Simulation summary

- baddeleyite-type HfO₂, vacancy-silicon pair (V_Hf–Si_Hf), C1-symmetric defect with net charge -4: r²SCAN mean distance from Si to 2 O neighbours (for the defect's Si) 1.579 Å, net spin moment 0 μB